DFT results

Crystal & Symmetry & Functional & Optical dielectric constant (real part, 633 nm) & ε″(633 nm) \\
\hline
AlCo2Y & Pmma & r²SCAN & 0.02 & 22 \\
ScHfSb & I4/mmm & r²SCAN & 1.4 & 15 \\
V2Fe2Co2GeSi & P-4m2 & r²SCAN & 35 & 43 \\
Ca6SiZn5 & Cmmm & r²SCAN & -6.0 & 9.8 \\
Al2Cu3Sc & P63/mmc & r²SCAN & -4.3 & 22 \\
Ir3PdSi4 & Pm & r²SCAN & 13 & 13 \\
Pd5PtSb2 & Pbam & r²SCAN & 5.1 & 38 \\
In2Mg4Pd & Cmmm & r²SCAN & -8.1 & 22 \\